Calculated properties

Compound, Space group, Functional, Density of states within about 0.4 eV of the Fermi level [states/eV per atom]
AgInSbS4, Imma, DFT (r2SCAN), 0.311